compound; method; remark; rate per path of exchange with a surface atom (25 °C) [s⁻¹]; rate per path of exchange with a surface atom (100 °C) [s⁻¹]; rate per path of exchange with a surface atom (250 °C) [s⁻¹]; rate per path of exchange with a surface atom (400 °C) [s⁻¹]
a single Hf adatom on Cu(100); transition-state theory on r²SCAN+rVV10; "this method missed its lab check on barriers; the prefactor is assumed, and may be tenfold off"; 0.93; 270; 180000; 6.5e+06
Cu monomer on a monolayer of Au strained pseudomorphically to W(110); transition-state theory on PBEsol with r²SCAN+rVV10's prefactor; "not checked against measurements; the added element's arrangement is assumed; the prefactor is assumed, and may be tenfold off"; 0.021; 14; 22000; 1.3e+06